DFT results

r2SCAN gives the (101) surface of MoSi2-type Hf2Cu (I4/mmm) (ending in half a plane of Cu over Hf) a surface energy of 2.20 J/m2. r2SCAN with HSE06 band edges predicts that Mg on Y's site in YSeF (P21/m) (site 2e at 0.54 0.25 0.37) (remark: further charges may be stable) has a unpaired electrons (charge 0) of 1 and a unpaired electrons (charge -1) of 0.00. HSE06 predicts that a substitutionally disordered alloy of CuIn0.375Al0.625S2 (I-42d) has a theoretical band gap of 2.17 eV. r2SCAN predicts that the (0001) surface plane of scandium zirconium nitride (ScZr2N3) (P-3m1) (top layer a half layer of Sc, then N) has a surface energy of 2.84 J/m2. r2SCAN with HSE06 band edges predicts that a silver vacancy (VAg) in alpha-AgI3O8 (2a site at (0, 0, 0)) (remark: further charges may be stable) has a transition level above valence band (0/-1) of 0.94 eV and a transition level below conduction band (0/-1) of 2.79 eV. r2SCAN predicts that strontium dihydroxide (100) (Pnma) (top layer H, then H and O, from the bulk band edges) has an electron affinity of 0.41 eV. HSE06 gives a zirconium-on-calcium antisite (ZrCa) in orthorhombic calcium zirconium oxide (remark: further charges may be stable) a zero phonon line (hole capture at charge +1) of 5.24 eV, a relaxation energy (hole capture at charge +1) of 1.41 eV, a mean phonon energy (hole capture at charge +1) of 56 meV, a classical barrier to nonradiative capture (hole capture at charge +1) of 2.60 eV, an emission peak if radiative (hole capture at charge +1) of 3.83 eV and an emission width at 300 K (hole capture at charge +1) of 0.74 eV. r2SCAN with HSE06 band edges predicts that Ce on Zn's site in Zn3WN4 (Pmn21) (site 2a at 0 0.17 0, in equilibrium with the phases into which the crystal would decompose) has a formation energy with Fermi level at valence band top (charge +2) of -1.76 eV, a formation energy with Fermi level at valence band top (charge +1) of -0.23 eV, a formation energy with Fermi level at valence band top (charge 0) of 2.79 eV and a formation energy with Fermi level at valence band top (charge -1) of 6.33 eV.